compound; system; method; remark; result
amorphous Al2O3 surface with OH at an areal density of 7.2 nm⁻²; "C atom (bonded to 2 H, N and C; one of 2 alike) of intact adsorbed HNEt2, coverage = 0.90/nm2"; r2SCAN+rVV10; "one small patch, and a learned potential made the glass; the surface is metastable, as it has a lower form"; "minimum bond distance r_min(C–H) 1.09 angstrom; largest bonded C–H distance 1.10 angstrom; d_C-N 1.50 angstrom; internuclear distance of the carbon-carbon bond 1.51 angstrom; height h above the top non-H atom of the adsorbate-free slab 1.1 angstrom"
clean (110)-oriented RuAl surface; "C atom (in CH3; bonded to 3 H, and to 2 Ru and Al of the surface) of reacted ZnMe2 (split into CH3Zn (on Ru) and CH3 (on Al and Ru)), coverage = 1.00/nm2"; r2SCAN+rVV10; other products may be lower; "minimum bond distance r_min(C–H) 1.10 angstrom; largest bonded C–H distance 1.13 angstrom; adsorbate–substrate bond distance d(C–Ru) 2.27 angstrom; adsorbate–substrate bond distance d(C–Al) 2.32 angstrom; height h above the top non-H atom of the adsorbate-free slab 1.7 angstrom"
hydroxylated (-111) surface of monoclinic HfO2 with 2.3 terminal and 2.3 bridging OH groups per nm²; C atom (bonded to 2 H, C and Ru) of intact adsorbed (2,4-dimethylpentadienyl)(ethylcyclopentadienyl)ruthenium, coverage = 0.76/nm2; r2SCAN+rVV10; -; "minimum bond distance r_min(C–H) 1.08 angstrom; largest bonded C–H distance 1.09 angstrom; internuclear distance of the carbon-carbon bond 1.43 angstrom; d_C-Ru 2.18 angstrom; height h above the top non-H atom of the adsorbate-free slab 2.0 angstrom"
pristine ruthenium (0001) substrate; C atom (bonded to 3 H and C) of intact adsorbed BuNH2, coverage = 0.99/nm2; r2SCAN+rVV10; -; "minimum bond distance r_min(C–H) 1.09 angstrom; largest bonded C–H distance 1.10 angstrom; internuclear distance of the carbon-carbon bond 1.52 angstrom; height h above the top non-H atom of the adsorbate-free slab 3.5 angstrom"